First-principles data

According to r2SCAN-D4/SMD//B3LYP-D4, rupture of the Si-O bond of Si(OH)2-O in cyclic Si(OH)2O(SiH2O)3 by H3PO4 with H3O⁺ in water, Si(OH)2O(SiH2O)3 serving as a cluster model of SiO2 (with 3 extra water molecules treated explicitly, 1 mol L⁻¹ preassembled etchant, via an associative pathway) (remark: this method missed its lab check) has a Gibbs energy of activation at 25 °C taken as the largest increase from the reactants or any preceding minimum of 67.1 kJ/mol and a log10 k (Eyring, per bond, k in s⁻¹, 25 °C, 1 M preassociated etchant) of 1.0.

According to ωB97M-V/SMD//B3LYP-D4, aqueous-phase Si–H scission of Si(OH)3-H by the NH2O⁻ ion (3 additional explicit waters, etchant concentration 1 mol/L, associative mechanism, alternative to the lowest-energy path located) (remark: this method missed its lab check) has a Gibbs energy of activation at 25 °C taken as the largest increase from the reactants or any preceding minimum of 65.5 kJ/mol.